First-principles data

Formula & Symmetry & System & Theory & Remark & Result \\
\hline
the reactant complex of the gas-phase ligand exchange SiCl4 + Al(C2H5)3 → SiCl3CH2CH3 + Al(C2H5)2Cl & - & singlet & r2SCAN-D4//ωB97X-D3(BJ) & not checked against measurements & enthalpy minus the summed enthalpies of the isolated reactants, all at 298 K -18.9 kJ mol⁻¹ \\
SiCl2(OH)⁺ + Cl dissociation pathway of isolated SiCl3(OH)⁺ & - & - & ωB97M-V//ωB97X-D3(BJ) & not checked against measurements & E_diss at 0 K 1.08 eV \\
SiO2(101) (α-cristobalite, NH2 coverage 4.9 nm⁻²) & - & aniline adsorbed, 1.63 nm² supercell & transition-state theory on r2SCAN+rVV10 & not checked against measurements; the slab has a lower form; the surface is metastable, as it has a lower form & Arrhenius activation energy E_a,des for desorption of the intact molecule, T = 250 °C 0.62 eV; log10(A_des / s⁻¹) for molecular desorption at 250 °C 17.0; common logarithm of k_des in s⁻¹ for the molecularly adsorbed species leaving intact at 150 °C 9.5; common logarithm of k_des in s⁻¹ for the molecularly adsorbed species leaving intact at 250 °C 11.0; common logarithm of k_des in s⁻¹ for the molecularly adsorbed species leaving intact at 350 °C 11.9; common logarithm of k_des in s⁻¹ for the molecularly adsorbed species leaving intact at 450 °C 12.6 \\
bare TiN(100) surface & - & H2 adsorbed on a full inhibitor layer of bis(dimethylamino)dimethylsilane (bound by SiMe2(NMe2)2 → SiC4H12N* + C2H6N*; 1.1 per nm²), 1.78 nm² supercell & optB88-vdW//r2SCAN+rVV10 & r2SCAN+rVV10 missed its lab check on layers' densities and losses & molecular ΔE_ads (negative for binding) -0.02 eV \\
zinc-blende SiGe & F-43m & Y on Si's site, an ordered alloy, in its lowest form at each charge & hybrid DFT (HSE06) & it may have changed its form; not checked against measurements & E_v-referenced +1/0 charge-state transition energy at -2% biaxial strain in the (001) plane, most favourable orientation 0.121 eV; E_v-referenced +1/0 charge-state transition energy at +2% biaxial strain in the (001) plane, most favourable orientation 0.012 eV; defect level E(+1/0) − E_v in the most stable orientation, uniaxially stressed along [110] to -1% strain 0.067 eV \\
gas-phase ion-pair formation e⁻ + BMe2 → BMe⁺ + CH3⁻ + e⁻ & - & - & ωB97M-V//ωB97X-D3(BJ) & not checked against measurements & thermodynamic threshold energy at 0 K 11.86 eV \\
non-crystalline Al2O3 with 7.2 surface OH groups per square nanometer & - & reaction O-H* + MoO2Cl2 → O-MoO2Cl* + HCl at a full inhibitor layer of CF3COOH (bound by CF3COOH + OH* → C2O2F3* + H2O; 3.6 per nm²), less one molecule per cell,, 1.11 nm² surface unit cell, gas-phase pressure of 10 Pa & transition-state theory on rev-vdW-DF2//r2SCAN+rVV10 & not checked against measurements; one patch of a glass that a learned potential made; the slab has a lower form; with estimated vibrations & log₁₀ of the net reaction rate per surface site (s⁻¹) at 250 °C, side reactions ignored -0.9; log₁₀ of the net reaction rate per surface site (s⁻¹) at 400 °C, side reactions ignored -1.0; log₁₀ of the net reaction rate per surface site (s⁻¹) at 550 °C, side reactions ignored -1.1 \\
oxidation of the Si-Sn bond in the SiGeSn cluster model SiH3-SnH3 by aqueous peracetic acid & - & etchant conc. 1 M, single-step oxidation, 3 added explicit H₂O & r2SCAN-D4/SMD//B3LYP-D4 & this method missed its lab check & Δ‡G at 25 °C (greatest increase from the reactants or any preceding local minimum) 69.7 kJ mol⁻¹; log10 of the per-bond transition state theory rate in s⁻¹ at 25 °C in 1 M etchant 0.6 \\
NH3 adsorbed on AlN(10-10) with one OH on each top Al and one H on each top N & - & associative (non-dissociative) adsorption at 1.08 nm⁻² & RPBE-D3//r2SCAN+rVV10 & not checked against measurements; the surface is metastable, as it has a lower form & binding energy to the surface (negative if bound) -0.44 eV \\
the first transition state in the aqueous cleavage of the Ga-As bond of Ga(OH)2(H2O)-AsH2 (a cluster model of GaAs) by HBr & - & 3 further explicit waters, etchant at 1 mol/L, its parts already together, a path on which the metal first binds the new group; at this point: Ga-Br forms & ωB97M-V/SMD//B3LYP-D4 & - & Ga-As Wiberg bond order (bond to the leaving group) 0.99; central Ga atomic charge (IAO) 0.97 e; partial charge on the leaving arsenic from intrinsic atomic orbital analysis -0.09 e; Wiberg bond index of the forming Ga–Br bond 0.30 \\
SiH2F surface species on an MoSi2(112) slab (tetragonal, Si-terminated) & - & - & r2SCAN+rVV10//rev-vdW-DF2 & the same calculation in rev-vdW-DF2 missed its lab check & E_form (ref. HF(g), SiH4(g), H2(g)) -2.01 eV \\
amorphous InGaZnO4 quenched at 270 K/ps & - & O atom (bonded to 1 In and 3 Ga; 3.89 Å from the defect) at an O vacancy (charge 0; the missing O was bonded to 1 In and 2 Ga; nearest metals Ga at 1.7 Å, In at 2.0 Å, Ga at 2.1 Å, Ga at 3.0 Å and Zn at 3.3 Å) & DFT (r2SCAN) & not checked against measurements; a learned potential made the glass; with the core hole its sign may differ & initial-state O 1s core-level shift (CLS) from the mean O binding energy in the defect-free film 0.65 eV; initial-state contribution to the O 1s binding energy shift, referenced to the same atom with no defect present -0.18 eV \\
neutral loss of CO on electron ionization of gaseous CoBr(CO)3 (products: CoBr(CO)2⁺ + CO + 2 e⁻) & - & - & r2SCAN-D4//ωB97X-D3(BJ) & not checked against measurements; a ground state's spin is unsure & thermodynamic threshold energy at 0 K 10.23 eV \\
Ir(CH2CHCH2)2* decomposition to Ir(CH2CHCH2)* + CH2CHCH2* on an Si-terminated IrSi(011) slab with axes labelled so that b < a < c & - & - & harmonic transition-state theory on rev-vdW-DF2 & this method missed its lab check on barriers; the barrier may be too low, as DFT didn't follow the whole path & log10(k_f/s⁻¹) at 200 °C 9.3; log10(k_f/s⁻¹) at 300 °C 10.2; log10(k_f/s⁻¹) at 400 °C 10.8; log10 k_b (s⁻¹ per site, unit coverages) at 300 °C 4.0 \\
Ir & #225 & Li diffusion by exchange with a vacancy, occupying the Ir lattice site, associated with a missing Ir atom & PBEsol on r2SCAN geometries & the same calculation in r2SCAN missed its lab check on differences between solutes & intrinsic diffusion activation energy (equilibrium vacancies) 4.44 eV; diffusion activation energy at constant vacancy concentration 2.61 eV \\
SiF3N(CH3)2* → SiF2N(CH3)2* + F* on the Si-terminated Mo3Si(110) surface & - & - & r2SCAN+rVV10//rev-vdW-DF2 & not checked against measurements & reaction energy with each species adsorbed separately -0.61 eV \\